Bi4Te3SSe2 [Pm], -3% uniaxial strain along [001]; GFN1-xTB (tight binding); atomic volume 27.1 Å³/atom